First-principles data

At the AM05 level, CoCu (Pm-3m) (remark: doubtful: it includes the strain energy of another functional's geometry) shows an energy of formation of 0.27 eV/atom.